Simulation summary

| Compound | Symmetry | Method | max. atomic moment [Bohr magnetons] | Magnetization [T] | Magnetic energy difference ΔE = E$_{other}$ − E$_{FM}$ (lowest-energy other order) [meV per magnetic atom] |
|---|---|---|---|---|---|
| Mg2AuF6 | P42/mnm | DFT (r2SCAN) | 0.59 | 0.00 | -11 |